Formula; Symmetry; Theory; Atomic volume [Å^3/atom]
LiSnN; P63mc, no. 186; DFT (LDA); 15